Simulation summary

A nearest-neighbor Ca_Ga–Cl_O pair in β-Ga2O3 (most stable geometry for each charge state) was studied in HSE (remark: the supercell may bias an open shell's anisotropy; not checked against measurements), where its lowest eigenvalue of the elastic dipole tensor in charge state +2, with the Fermi level at the VBM (positive for lattice expansion) equals 17.9 eV, its middle of the three eigenvalues of the elastic dipole P, charge state q = +2, Fermi level pinned at the VBM, P > 0 for expansion equals 23.9 eV and its maximum principal elastic dipole, charge +2, EF − E_VBM = 0 (positive for expansion) equals 27.0 eV.